When GaCuY2 (No. 123) is calculated with DFT (r2SCAN), the bulk resistivity times mean free path along the axis where the product is largest is 13.9 ×10⁻¹⁶ Ω m².

We ran hybrid DFT (HSE06) on Ag6BrF7 (No. 146) and found that its theoretical E_g (direct) is 0.30 eV, its theoretical band gap including spin-orbit coupling is 0.24 eV and its theoretical direct band gap with SOC is 0.27 eV.

When UPb2Tl3Te6 (No. 12) is calculated with r2SCAN+rVV10, the largest local spin moment inside an integration sphere is 1.79 μB.

We ran DFT (r2SCAN) on Ru2Sb3Te (No. 6) and found that its density of states at the Fermi energy including spin-orbit interaction is 0.20 per eV per atom.